Simulation summary

| Crystal | Space group | Theory | Remark | Top optical phonon [cm⁻¹] |
|---|---|---|---|---|
| CF20In5N2O4Ta5 | Cm, monoclinic | HSE06 hybrid DFT | without LO-TO splitting | 2230 |
| CaSe4Sm2 | I-42d, tetragonal | HSEsol | without LO-TO splitting | 203 |
| strontium metaborate (SrB2O4) | Pbca, orthorhombic | r2SCAN meta-GGA | without LO-TO splitting | 1588 |
| ordered Hf0.75Zr0.25O2 | P1, triclinic | r2SCAN meta-GGA | without LO-TO splitting | 737 |